DFT results

amorphous InGaZnO4 of low density (5.53 g/cm³), O atom (bonded to 2 In and 1 Ga; 3.79 Å from the defect) at an O vacancy with one H 2.5 Å away (charge -1; as H on metal; the missing O was bonded to 4 In; the metals nearest to the vacant site are In at 1.9 Å, In at 2.0 Å, In at 2.5 Å, In at 2.7 Å and Ga at 3.6 Å); DFT (r2SCAN) (remark: such values missed their lab check; a learned potential made the glass; metals trap two of the electrons, and in HSE06 such forms are almost never as stable as charge +1; includes a lasting rearrangement of the glass); quadrupole coupling C_Q of ¹⁷O: 6.74 MHz; field-gradient asymmetry η: 0.28
aqueous-phase ligand exchange between [Pt(OH)4(H2O)2] and C2H4O2 yielding [Pt(C2H3O2)(OH)3(H2O)2] + H2O, ligand, in any protonation state: acetate; LC-ωPBE-D3(BJ)/SMD//B3LYP-D4 with no outer waters (remark: not checked against measurements, and ωB97M-V/SMD's mean absolute error on binding constants is 9.3 log units); log10 of the equilibrium constant at 25 °C: 6.5